Calculated properties

| compound | symmetry | functional | superconducting temperature by isotropic Eliashberg theory in r2SCAN [K] |
|---|---|---|---|
| Nb2Te | P4/nmm | isotropic Eliashberg theory in r2SCAN | 9.7 |